optPBE-vdW predicts that FeCo2Sn (P4/mmm, No. 123) has an atomic volume of 13.6 Å3/atom.
r2SCAN predicts that LaFeSn2 (Cmcm, No. 63) has a net magnetic moment μ of 0.63 Bohr magnetons per atom.
GLLB-SC predicts that Sr4PBiS (I4mm, No. 107) has an effective mass of electrons of 0.16 mₑ.
PBEsol gives V4Pd4AgAu3 (C2, No. 5) (+1% biaxial strain in (001), no Poisson relaxation) (remark: doubtful) a computed electronic band gap of 0.00 eV.